Calculated properties

1. zero-bias MIM junction of FE ZrO₂(001) (Pca2_1) with Mo(110) on both sides, 8 cation planes thick, bcc Mo strained to fit the film, abrupt single-domain model, polarization counted from cubic fluorite, with 1/2 H added for each outermost cation at its top interface: TASK on r²SCAN+rVV10 geometries (remark: not checked against measurements) shift in the average of the top and bottom electron barriers on switching the polarization from down to up -0.11 eV
2. wurtzite Al₀.₆₇Sc₀.₃₃N(0001) thin-film capacitor with its top and bottom Mo(110) electrodes shorted together, 8 cation planes thick, ordered alloy with zigzag chains of the rarer cation, bcc Mo strained to fit the film, single domain, with In in place of all the outermost cations at its top interface: RPBE on r²SCAN+rVV10 geometries (remark: not checked against measurements; an interface reacted) shift in the average of the top and bottom electron barriers on switching the polarization from down to up -0.40 eV, up-polarity energy with respect to down polarity -0.41 J/m^2